Calculated properties

## gaseous GeCl3(SMe), name: trichloro(methanethiolato)germane
ωB97M-V//ωB97X-D3(BJ) results
S 3p share of the orbital emptied by vertical ionization: 86 %
Cl 3p share of the orbital emptied by vertical ionization: 5 %
H 1s share of the orbital emptied by vertical ionization: 5 %
root-mean-square radius of the orbital emptied by vertical ionization: 1.6 Å

## gaseous AlCl2(StBu), name: (tert-butanethiolato)dichloroaluminium
ωB97M-V//ωB97X-D3(BJ) results
S 3p share of the orbital emptied by vertical ionization: 84 %
Al 3p share of the orbital emptied by vertical ionization: 4 %
C 2p share of the orbital emptied by vertical ionization: 4 %
root-mean-square radius of the orbital emptied by vertical ionization: 1.6 Å